First-principles data

Cs₂LaRuO₆ (Fm3̄m) by MACE-MPA-0 (machine-learned potential) -> bulk modulus K 90 GPa
A15 V3Sn (Pm-3n), -3.6% uniaxial strain along [111], other dimensions held by BEEF-vdW -> electronic DOS in a window of about ±0.2 eV centered on the Fermi energy 1.506 states/eV per atom, E_strain 11.12 meV per atom, uniaxial stress (+ tensile, − compressive) -6.984 GPa
FeTlAl (I4mm) by PET-OMat-S (machine-learned potential) (remark: without LO-TO splitting) -> highest-frequency Γ mode without LO–TO splitting 299 cm⁻¹
SrNiPb₃ (I4mm) by r²SCAN-L -> electronic DOS in a window of about ±0.2 eV centered on the Fermi energy 0.411 states/eV per atom
Ti₂TaMo₅ (P4₂/mmc) by MACE-MPA-0 (machine-learned potential) -> enthalpy of formation -0.1 eV/atom
Sr2Pb3O8 (C2/m), on the lattice of Sr2Sn3O8 by GW (G0W0 from PBEsol) -> calculated bandgap energy 2.8 eV
K₂CdSiTe₄ (I4̄2m) by PBEsol (remark: without LO-TO splitting) -> highest-frequency Γ mode without LO–TO splitting 335 cm⁻¹
BAlPSb (P-4m2) by LDA -> electronic DOS in a window of about ±0.2 eV centered on the Fermi energy 0.144 states/eV per atom
Zn₆SSe₂Te₃ (Pmm2) by r²SCANh -> calculated direct gap Eg,dir 2.067 eV
RbCrSe₂ (R3̄m), two-up, two-down spin sequence by TASK -> net magnetization 0.0 μB per atom
NOClF₄ (I4cm), at p = 1 GPa by PBEsol+D3(BJ) -> harmonic mean of the directional hole effective masses 4.891 m0
Pd₂B (I4/mcm), at the lattice parameters of Co₂B by HSE06 -> electronic DOS in a window of about ±0.4 eV centered on the Fermi energy 0.244 states/eV per atom, G_Hill 165.6 GPa, Young's modulus E in the Hill approximation 465.6 GPa, elastic stiffness c11 1111 GPa, elastic stiffness c12 789.0 GPa, elastic stiffness c13 637.2 GPa
PtNO2F6 (Cmmm), at 4 GPa by rev-vdW-DF2 -> spectral reflectance at 589 nm 16.45 %, n(589 nm) 2.141, k (589 nm) 0.620, n(193 nm) 2.550, k (193 nm) 0.899
Rb₂CuCl₃ (I4/mmm) by LDA -> harmonic mean of the directional hole effective masses 2.476 m0
Pt₇Al₃ (C2/m) by EAM (force field) -> average volume per atom 15 Å3/atom
CoPt₂Pd₂ (I4/mmm) by LDA -> electronic DOS in a window of about ±0.2 eV centered on the Fermi energy 1.333 states/eV per atom, electron spin polarization in an energy window around EF -16.90 %, maximum local spin moment 1.902 μ_B
Ag2Sn3GeTe6 (C2/m) by AM05 -> calculated bandgap energy 0.0 eV
Zn₄Mg₃Se₃Te₄ (R3m) by PBEsol -> harmonic mean of the directional hole effective masses 0.330 m0
Ga₂Al₃O₈ (C2/m) by r2SCAN -> enthalpy of formation -2.7 eV/atom
NiZrGeAs (P4/nmm), +0.75% [110]/[001] shear strain by PBEsol+DMFT -> calculated bandgap energy 0.0 eV
CaPd₄O₈ (R3̄m) by HSE06 -> enthalpy of formation -0.6 eV/atom
InC₄O₂F₂ (P1̄) by r2SCAN -> electron band mass 0.79 m0
Co4Ni (Immm) by PET-OMat-S (machine-learned potential) -> average volume per atom 11 Å3/atom
Co₄Ag₃ (R3̄m), uniaxial strain ε = -1.5% along [112̄0] by PET-OMat-S (machine-learned potential) -> average volume per atom 14 Å3/atom